Calculated properties

| compound | system | theory | remark | result |
|---|---|---|---|---|
| reaction Cu(hfac)(cod)* + O* → Cu(cyclo[CH2CH2CHCHCH2CHCHCH])(hfac)* + OH* on Cu(111) | cod: 1,5-cyclooctadiene, hfac: hexafluoroacetylacetonate | optB88-vdW//rev-vdW-DF2 | this method puts whole depositions too far uphill | ΔrE for separately adsorbed species -0.07 eV |
| third transition state in the aqueous cleavage of the Si-N bond of Si(NH2)2(OH)-N(SiH3)2 (a cluster model of silicon nitride) by HF with H3PO4 | 3 further explicit waters, etchant at 1 mol/L, its parts already together, associative path; at this point: Si-F forms and 2 H transfers | B3LYP-D4/C-PCM | - | length of the Si–N bond to the leaving group 1.744 Å; imaginary-mode frequency νi (magnitude) 98 1/cm; r(Si–F, forming) 2.584 Å; angle θ between the incipient bond and the bond to the leaving group (LG) 174 deg |
| ruthenium(0001) carrying a quarter monolayer of oxygen in hcp hollows, (2×2) | band of the rock of CH2 bonded to C and Zn (mixed with the rock of CH3 bonded to C; one mode per cell) at the reacting site after the step ZnEt2 → ZnEt* + Et*, 1.0 nm² cell | PBEsol | not checked against measurements; the product may have lower forms | out-of-plane IR intensity per cell 0.2 km/mol |
| ligand redistribution TaHI₄(g) + AlH₃(g) → TaH₂I₃(g) + AlH₂I(g) | - | CCSD(T)//ωB97X-D3(BJ) | not checked against measurements; its basis overbinds saddles with such heavy atoms, so the barrier is probably too low | 298 K enthalpy of the transition structure for elementary step 2 of 2 on the singlet PES relative to infinitely separated reactants -88.6 kJ mol⁻¹ |
| aqueous cleavage of the Si-O bond of SiF-O at a corner of the cube Si8O12, whose other corners bear H (a cluster model of SiO2) by HF2⁻ | 3 further explicit waters, etchant at 1 mol/L, associative path | ωB97M-V/SMD//B3LYP-D4 | this method missed its lab check | ΔEel(separated reactants → reactant complex) -30.5 kJ mol⁻¹; TS1 electronic energy relative to the free reactants (Si-F bond forms) -20.7 kJ mol⁻¹; electronic energy of the first intermediate (adduct) relative to the separated reactants -42.5 kJ mol⁻¹; ΔE(TS2) relative to separated reactants, Si-F bond formation with H transfer -32.2 kJ mol⁻¹; E_elec rel. to isolated reactants (2nd intermediate, adduct) -53.9 kJ mol⁻¹; E_elec(TS3, H transfer) − ΣE_elec(isolated reactants) -47.6 kJ mol⁻¹ |
| second transition state in the aqueous cleavage of the Sn-O bond of Sn(OH)3-OZn(OH)(H2O)2 (a cluster model of an oxide of In, Ga, Zn or Sn, such as IGZO or ITO) by H2O2 (keeping its O-O bond) | 3 further explicit waters, etchant at 1 mol/L, a path on which the metal first binds the new group; at this point: 2 H transfers | B3LYP-D4/C-PCM | - | imaginary-mode frequency νi (magnitude) 845 1/cm |
| polar Pca2₁ orthorhombic ZrO₂ | (101) film at +1% biaxial strain, uniform polarization reversal through the tetragonal structure | r2SCAN+rVV10 | this method missed its lab check; real films switch at far lower fields | intrinsic coercive field from the maximum slope of the switching path, forward 10.2 MV/cm; ideal coercive field from the steepest point of the switching energy profile, backward 10.1 MV/cm |
| Si(100)-2×1 slab with one OH on every dimer atom on one side of the row and one H on every dimer atom on the other | reaction O-H* + Ta(NMe2)5 → O-Ta(NMe2)4* + HNMe2 (first ligand exchange), 1.18 nm² cell | r2SCAN+rVV10 | - | TS bond length of the new H-N bond 1.54 Å; TS bond length of the new Ta-O bond 2.42 Å; saddle-point distance R(O···H) of the bond broken in the reaction 1.07 Å; saddle-point distance R(Ta···N) of the bond broken in the reaction 2.15 Å |